DFT results

[transition-state theory on ωB97M-V//r2SCAN+rVV10] a-HfO2 with a surface OH coverage of 6.7 per nm², H2O adsorbed on a full inhibitor layer of aniline (bound by aniline + OH* → C6H6N* + H2O; 4.2 per nm²), surface cell area 1.19 nm², p = 10 Pa (remark: r2SCAN+rVV10 missed its lab check on layers' densities and losses; one patch of a glass that a learned potential made): log₁₀ of the equilibrium fractional surface coverage of the undissociated molecule at 250 °C, reactions excluded = -2.8
[transition-state theory on optB88-vdW//r2SCAN+rVV10] pristine TiN(100), Mo(CO)6 adsorbed on a full inhibitor layer of N,N-dimethylaniline (bound by PhNMe2 → C8H10N* + ½ H2; 2.2 per nm²), less one molecule per cell,, surface cell area 1.78 nm², p = 10 Pa (remark: not checked against measurements; its electronic state is in doubt; with estimated vibrations): log₁₀ of the equilibrium fractional surface coverage of the undissociated molecule at 250 °C, reactions excluded = -0.2
[transition-state theory on ωB97M-V//r2SCAN+rVV10] a-SiO2 with a surface OH coverage of 4.1 per nm², (ethylcyclopentadienyl)(pyrrolyl)ruthenium adsorbed on a full inhibitor layer of (dimethylamino)trimethylsilane (bound by SiMe3(NMe2) + H* → SiC3H9* + C2H7N; 2.8 per nm²), surface cell area 1.45 nm², p = 10 Pa (remark: not checked against measurements; one patch of a glass that a learned potential made; the slab has a lower form; with estimated vibrations): log₁₀ of the equilibrium fractional surface coverage of the undissociated molecule at 250 °C, reactions excluded = -7.6